Simulation summary

formula & case & method & remark & result \\
\hline
NbN on diamond(001) & - & r²SCAN & - & interface energy 3.87 J m⁻² \\
Ta₃Sn on a CdZnTe₂(001) substrate & - & r²SCAN & - & interface energy 1.08 J m⁻² \\
CrB₄(001) [Pnnm] on top of YScO₃(110) [Pnma] & - & r2SCAN+rVV10 & - & minimum interfacial distance 1.47 Å; interfacial dipole energy 2.58 eV \\
V₂Ga₅ on a 6H-SiC(0001) substrate & - & r2SCAN with HSE06 band edges & this method failed its lab check & ΦBn 1.09 eV; ΦBp 1.82 eV \\
LiGa(100) [Fd3̄m] on top of InSb(100) [F4̄3m] & - & r2SCAN+rVV10 & this method failed a lab check: work of separation & ideal work of separation 1.44 J m⁻² \\
ZrO₂(111) [Fm3̄m] (distorted by relaxation) on top of Ru(0001) [P6₃/mmc] & - & r2SCAN+rVV10 & this method missed its lab check & out-of-plane high-frequency dielectric constant of the film 5.19 \\
Fd-3m LuRh2(110) on P21/m HfSe3(001) & - & r2SCAN+rVV10 & this method failed a lab check: work of separation & ideal work of separation 1.97 J m⁻² \\
Tc3Ni on amorphous Al2O3 & - & r²SCAN & a learned potential made the glass & work function of the metal surface exposed by separating the interface 4.294 eV; W_sep (unrelaxed) 2.160 J m⁻² \\
film of HfO₂(101) [P4₂/nmc] on Rb₂Te(111) [Fm3̄m] & - & r2SCAN+rVV10 with HSE06 band edges & - & valence-band edge of the film above that of the substrate -2.92 eV; conduction-band edge of the film above that of the substrate 0.86 eV \\
film of InSb(110) [F4̄3m] on CdTe(110) [F4̄3m] & - & r2SCAN+rVV10 & this method missed its lab check & conduction-band edge of the film above that of the substrate -0.39 eV \\
IrGe(011) [Pnma] on top of SiO₂(101̄0) [P3₂21] & - & r2SCAN+rVV10 & - & minimum interfacial distance 1.78 Å \\
Ti₂GaC(0001) [P6₃/mmc] on top of Cu₃NbSe₄(110) [P4̄3m] & - & r2SCAN+rVV10 & - & minimum interfacial distance 2.46 Å; interfacial dipole energy -0.47 eV \\
InP channel with an amorphous Hf₀.₆Si₀.₄O₂ dielectric & - & r²SCAN & a learned potential made the glass; this method failed its lab check & density ρ of the insulating film 5.675 g/cm3; optical dielectric constant of the insulator 3.046 \\
Pt₂Ga₃ on an InGaAs₂(001) substrate & - & r²SCAN & - & interface energy 0.92 J m⁻² \\
SrSnO3/PbTiO3 on SrSnO3(001) & - & a dielectric-dependent hybrid + spin-orbit coupling & this method failed a lab check: barrier for electrons & conduction-band edge of the second layer above that of the first layer -0.177 eV \\
NbAu₂(101̄0) [P6/mmm]/PtS(112) [P4₂/mmc] stack & - & r2SCAN+rVV10 with HSE06 band edges & this method failed a lab check: a barrier's change between two metals on one substrate & ΦBn 0.65 eV; ΦBp 0.92 eV \\
Nb on a Ga₂AsSb(001) substrate & - & r2SCAN with HSE06 band edges & this method failed a lab check: a barrier's change between two contacts on one III–V crystal; this method failed a lab check: a barrier's change between two nitrides or other such compounds on Si or Ge & ΦBn 0.15 eV; ΦBp 0.26 eV \\
C49-TiSi2 on Si(111), with segregated P & - & r2SCAN with HSE06 band edges & this method failed its lab check & ΦBn 0.47 eV; ΦBp 0.65 eV \\
Ti on BeTe(001) & - & r²SCAN & - & interface energy 0.04 J m⁻² \\
Zr(101̄0) [P6₃/mmc]/GeAsSe(001) [Pnna] stack & - & r2SCAN+rVV10 with HSE06 band edges & this method failed a lab check: a barrier's change between two metals on one substrate & ΦBn 1.12 eV; ΦBp 1.16 eV \\
AlP(111)A [F4̄3m] on top of TeO₂(110) [P4₁2₁2] & - & r2SCAN+rVV10 & - & ideal work of separation 1.57 J m⁻²; minimum interfacial distance 1.71 Å; interfacial dipole energy -0.02 eV \\
Pt(111) in contact with LaOBr(001) (matlockite type) & - & r2SCAN+rVV10 & - & separation between the metal and substrate slabs 2.75 Å \\
ZrNi on a c-BN(001) substrate & - & r²SCAN & - & interface energy 2.77 J m⁻² \\
I4/mcm Co2B(110) on Fm-3m MgO(100) & - & r2SCAN+rVV10 with HSE06 band edges & this method failed a lab check: a barrier's change between two metals on one substrate & ΦBn 3.19 eV; ΦBp 3.50 eV \\
junction between CdS₀.₄₃₇₅Se₀.₅₆₂₅ and AlSb grown on GaSb(110) & - & HSE06 + spin-orbit coupling & - & valence-band edge of the first layer above that of the second layer -1.393 eV; theoretical bandgap of the first layer 1.520 eV; theoretical bandgap of the second layer 1.433 eV \\
type-B CoSi₂ contact on Si(111), CoSi₂(111)∥Si(111), with Ge dopant atoms on interfacial Si sites & 1.95×10¹⁴ cm⁻² & r²SCAN & the contact is strongly strained; an idealized interface; this method failed its lab check & energy at the Si site in bulk CoSi₂ relative to the main interface site 0.69 eV \\
junction between In₀.₂₅Ga₀.₇₅N and Al₀.₇₅Ga₀.₂₅N grown on GaN(0001) & - & HSE06 + spin-orbit coupling & this method failed a lab check: barrier for holes & valence-band edge of the first layer above that of the second layer 0.690 eV \\
F-43m GaAs(110) on P-4m2 AlInP2(100) [zincblende (110)], fit 3 & - & r2SCAN+rVV10 & - & work of separation W_sep 1.11 J m⁻²; minimum distance across the interface 2.34 Å; dipole at the interface -0.08 eV \\
CaGe2 on AlGaN2(0001) & - & r2SCAN with HSE06 band edges & this method failed its lab check & ΦBn 1.67 eV; ΦBp 2.51 eV \\
Zr₃Ir on an AlGaN₂(101̄0) substrate & - & r2SCAN with HSE06 band edges & this method failed its lab check & ΦBn 1.30 eV; ΦBp 2.88 eV \\
YGe on a 4H-SiC(0001) substrate & - & r2SCAN with HSE06 band edges & this method failed its lab check & ΦBn 1.25 eV; ΦBp 1.88 eV \\
interface between crystalline CrTi and amorphous ZrO₂ & - & r2SCAN with HSE06 band edges & a learned potential made the glass; doubtful & ΦBp 4.229 eV \\